Simulation summary

Q: What does DFT (r2SCAN) give for Ni2SnZr2 (space group Cmmm, No. 65)?
A: The λ at the reflectance dip is 700 nm and the reflectivity at the dip wavelength is 48 %.

Q: What does DFT (r2SCAN) give for InNb3S6 (space group P6_3/mcm, No. 193)?
A: The λ at the reflectance dip is 720 nm and the reflectivity at the dip wavelength is 27 %.

Task: estimate the DFT (r2SCAN) result for AuInLa (space group Pnma, No. 62).
Answer: λ at the reflectance dip 740 nm and reflectivity at the dip wavelength 51 %

Q: What does DFT (r2SCAN) give for Ag6Au5Mg (space group C2/m, No. 12)?
A: The λ at the reflectance dip is 410 nm and the reflectivity at the dip wavelength is 35 %.

Task: estimate the DFT (r2SCAN) result for S3Zr2 (space group C2/m, No. 12).
Answer: λ at the reflectance dip 460 nm and reflectivity at the dip wavelength 18 %

Q: What does DFT (r2SCAN) give for CaIn2Sc (space group P4/mmm, No. 123)?
A: The λ at the reflectance dip is 400 nm and the reflectivity at the dip wavelength is 47 %.

Q: What does DFT (r2SCAN) give for Mg3Pd (space group P63cm)?
A: The λ at the reflectance dip is 400 nm and the reflectivity at the dip wavelength is 56 %.

Q: What does DFT (r2SCAN) give for AsHfPd (space group I4/mmm, No. 139)?
A: The λ at the reflectance dip is 660 nm and the reflectivity at the dip wavelength is 46 %.

Task: estimate the r2SCAN+rVV10 result for TeY2Zn (space group R-3m, No. 166).
Answer: λ at the reflectance dip 520 nm and reflectivity at the dip wavelength 30 %

Q: What does DFT (r2SCAN) give for Al4GaTi (space group Cmc2_1, No. 36)?
A: The λ at the reflectance dip is 580 nm and the reflectivity at the dip wavelength is 63 %.

Q: What does DFT (r2SCAN) give for Pt9Y2Zn (space group P4/mmm, No. 123)?
A: The λ at the reflectance dip is 700 nm and the reflectivity at the dip wavelength is 48 %.

Q: What does r2SCAN+rVV10 give for BrCl3Cu (space group P-1, No. 2)?
A: The λ at the reflectance dip is 520 nm and the reflectivity at the dip wavelength is 14 %.

Task: estimate the DFT (r2SCAN) result for Y2Rh6BC (space group Fm-3m).
Answer: λ at the reflectance dip 580 nm and reflectivity at the dip wavelength 52 %

Task: estimate the DFT (r2SCAN) result for AsCuOY (space group P4/nmm, No. 129).
Answer: λ at the reflectance dip 670 nm and reflectivity at the dip wavelength 9 %

Q: What does DFT (r2SCAN) give for LaRuSn (space group C2/m, No. 12)?
A: The λ at the reflectance dip is 440 nm and the reflectivity at the dip wavelength is 42 %.

Task: estimate the DFT (r2SCAN) result for Pt3AlSi5 (space group C2/c).
Answer: λ at the reflectance dip 510 nm and reflectivity at the dip wavelength 32 %